| compound | system | theory | remark | shortest F-Hf bond length between adsorbate and surface [Å] | largest change in F–F bond distance upon adsorption [Å] |
|---|---|---|---|---|---|
| F₂ on the fluorinated (001) surface of monoclinic HfO₂ carrying 7.6 bridging F atoms per nm² | undissociated, 0.95 molecules/nm² | r²SCAN+rVV10 | one of several forms of this termination; the surface is metastable, as it has a lower form; at best metastable, as a reacted form is lower in r2SCAN+rVV10 | 2.55 | 0.007 |